{"compound": "SrNiC2", "space_group": "Amm2", "system": "(100) surface, ending in half a plane of Sr over NiC2", "method": "r2SCAN meta-GGA", "E_surf [J/m²]": 1.24}
{"compound": "rutile MnF2", "space_group": "P42/mnm, no. 136", "system": "(101) surface plane, terminated by F over Mn", "method": "r²SCAN+U", "E_surf [J/m²]": 0.62}
{"compound": "Ca1 Cr1 F6", "space_group": "R-3, no. 148", "system": "(0001) surface plane, terminated by half a layer of Ca over 3 F", "method": "r²SCAN+U", "E_surf [J/m²]": 0.39}
{"compound": "Li2Ca", "space_group": "Fd-3m", "system": "(110) surface, ending in half a plane of Li over LiCa", "method": "r2SCAN meta-GGA", "E_surf [J/m²]": 0.54}
{"compound": "Cl2 Tl1", "space_group": "I41/a, no. 88", "system": "(101) surface plane, terminated by TlCl over Cl", "method": "r²SCAN+rVV10", "E_surf [J/m²]": 0.19}
{"compound": "Au1 Cl4 Cs1", "space_group": "C2/c, no. 15", "system": "(001) surface plane, terminated by half a layer of Cs over Cl", "method": "r²SCAN+rVV10", "E_surf [J/m²]": 0.24}
{"compound": "Mo4 O15 Y2", "space_group": "P21/c, no. 14", "system": "(011) surface plane, terminated by O over 2 O", "method": "r2SCAN meta-GGA", "E_surf [J/m²]": 0.54}
{"compound": "Bi3 Mn2 O14 Sb3", "space_group": "R-3m, no. 166", "system": "(01-12) surface plane, terminated by half a layer of Bi2Sb2 over O", "method": "r²SCAN+U", "E_surf [J/m²]": 0.83}
{"compound": "La3 Nb8 O24", "space_group": "C2/m, no. 12", "system": "(20-1) surface plane, terminated by half a layer of La2O2 over 2 O", "method": "r2SCAN meta-GGA", "E_surf [J/m²]": 1.25}
{"compound": "tetragonal TaRu", "system": "(101) surface plane, terminated by TaRu over TaRu", "method": "r2SCAN meta-GGA", "E_surf [J/m²]": 2.13}
{"compound": "CeB2C", "space_group": "R-3m", "system": "(10-11) surface, ending in half a plane of B2C over Ce", "method": "r2SCAN meta-GGA", "E_surf [J/m²]": 1.83}
{"compound": "LaNi2Si", "space_group": "R-3m", "system": "(10-14) surface, ending in Ni over LaSi", "method": "r2SCAN meta-GGA", "E_surf [J/m²]": 1.28}